[r2SCAN+rVV10] orthorhombic CuMn2Te4Tl in Cmcm, #63: total magnetic moment per atom = 1.02 μB/atom
[r2SCAN] monoclinic MnS7Y4 in Cm, #8: total magnetic moment per atom = 0.00 μB/atom
[r2SCAN+rVV10] monoclinic Cr2H5P4Rb9 in C2/m, #12: total magnetic moment per atom = 0.00 μB/atom
[r2SCAN] hexagonal Al3SiZr2 in P63/mmc, #194: total magnetic moment per atom = 0.00 μB/atom
[r2SCAN] orthorhombic B2TiW in Amm2, #38: total magnetic moment per atom = 0.00 μB/atom
[r2SCAN+rVV10] tetragonal AgF6Ru in P42/mcm, #132: total magnetic moment per atom = 0.00 μB/atom
[HSE06] Rb2PaWO6 in Fm-3m: total magnetic moment per atom = 0.00 μB/atom
[r2SCAN] monoclinic Cd3InO5Rb in P2/m, #10: total magnetic moment per atom = 0.00 μB/atom
[r2SCAN] tetragonal As2Ba3F4Ru2 in I4/mmm, #139: total magnetic moment per atom = 0.00 μB/atom
[r2SCAN+U] orthorhombic Cl6Mn2Sn in Pnnm, #58: total magnetic moment per atom = 0.00 μB/atom
[r2SCAN] Li2MnAlH6 in P21/c: total magnetic moment per atom = 0.00 μB/atom
[r2SCAN] tetragonal GdLiS2 in I41/amd, #141: total magnetic moment per atom = 0.00 μB/atom
[r2SCAN+U] triclinic Co4Cs4O9 in P1, #1: total magnetic moment per atom = 0.00 μB/atom
[r2SCAN+U] Na3Ni2O5 in P21/m (remark: the magnetic order is undecided): total magnetic moment per atom = 0.10 μB/atom
[r2SCAN] tetragonal ClCr2CuS2Te in P41, #76: total magnetic moment per atom = 0.86 μB/atom
[r2SCAN+rVV10] monoclinic Ca3Sb3Y in C2, #5: total magnetic moment per atom = 0.00 μB/atom
[r2SCAN+rVV10] tetragonal Br3NW in P-421m, #113: total magnetic moment per atom = 0.00 μB/atom
[r2SCAN+rVV10] orthorhombic Bi2CuLiS4 in Cmcm, #63: total magnetic moment per atom = 0.00 μB/atom
[r2SCAN+U] Mn2RhO6 in C2/m: total magnetic moment per atom = 0.56 μB/atom
[r2SCAN+rVV10] orthorhombic Cs2CuS4Ta in Fddd, #70: total magnetic moment per atom = 0.00 μB/atom
[r2SCAN+rVV10] orthorhombic Hg3Na2S4 in Ibam, #72: total magnetic moment per atom = 0.00 μB/atom
[r2SCAN+rVV10] rhombohedral Mn3Ni2O12V3 in R3, #146: total magnetic moment per atom = 0.60 μB/atom
[r2SCAN+U] orthorhombic iron(II) selenate in Cmcm, #63: total magnetic moment per atom = 0.00 μB/atom
[HSE06+D3] monoclinic BrPtSe in C2/m, #12: total magnetic moment per atom = 0.00 μB/atom